Mg₁₄NbCu (space group P-6m2)
functional: r2SCAN meta-GGA
electronic density of states near the Fermi level (within about 0.4 eV): 0.429 states/eV per atom